[HSE06] I3Tc [#59]: theoretical energy band gap = 1.42 eV
[HSE06] CaMgCd2Te4 [Pmn21]: theoretical energy band gap = 2.36 eV
[GW (G0W0 from r²SCAN)] O16ScTi4TlZr3 [#1], start: r²SCAN: theoretical energy band gap = 6.08 eV
[HSE06] As4Mg4Th [#166]: theoretical energy band gap = 1.09 eV